{"formula": "triclinic V₂Se₃SN₆Cl₄", "sg": "P1", "xc": "optB88-vdW", "remark": "doubtful: it includes the strain energy of another functional's geometry", "energy relative to the composition-weighted average of VS₂N₃Cl₂ and VSe₂N₃Cl₂ in their P1̄ forms [meV per atom]": -8.596}
{"formula": "triclinic VSeSN₃Cl₂", "sg": "P1̄", "xc": "optB88-vdW", "remark": "doubtful: it includes the strain energy of another functional's geometry", "energy relative to the composition-weighted average of VS₂N₃Cl₂ and VSe₂N₃Cl₂ in their P1̄ forms [meV per atom]": -16.61}